Simulation summary

crystal; system; theory; remark; result
a-SiO2 slab with a surface OH concentration of 4.1 per nm²; "reaction (O)2SiHCl* + H2O → (O)2SiH(OH)* + HCl (co-reactant's ligand exchange; following O-H* + SiHCl3 → O-SiHCl2* + HCl and then O-H* + O-SiHCl2* → (O)2SiHCl* + HCl; the grafted Si is bonded to two O of the surface), cell area 1.45 nm²"; HSE06-D3(BJ)//r²SCAN+rVV10; one patch of a glass that a learned potential made; "calculated E_gap (thin slab, incl. surface states, before reaction) 7.57 eV; ε_HOMO of the starting slab relative to the vacuum level -9.47 eV; slab LUMO energy relative to vacuum before the reaction step -1.89 eV; calculated band gap of the thin slab after the reaction step (surface states included, any gas-phase product removed) 7.53 eV; highest occupied level of the slab relative to the vacuum level after the reaction and removal of any gaseous product -9.35 eV; E_LUMO of the reacted slab vs. vacuum (any gas-phase product removed) -1.82 eV"
Si(110), with one H on each top Si atom; etch step H2O2(g) → H2O (near the surface, with no covalent bond to it) + O (on the site's own Si and its neighbour Si), with the surface's Si-Si (the named bond) parted (the first reaction of H2O2 near the Si-Si chain bond of (*Si)(*SiH)2SiF), 1.25 nm² cell; HSE06-D3(BJ)//r²SCAN+rVV10; its k-points omit Γ, so the gap may be too wide; "calculated electronic gap of the starting thin slab model, counting surface states 2.51 eV; position of the slab's highest filled level prior to reaction, with the vacuum level set to zero -5.70 eV; lowest unoccupied level of the slab relative to the vacuum level before reaction -3.18 eV; calculated energy gap Eg of the thin slab with its surface states at the transition state 1.19 eV; calculated thin-slab band gap including surface states with the products adsorbed 2.48 eV"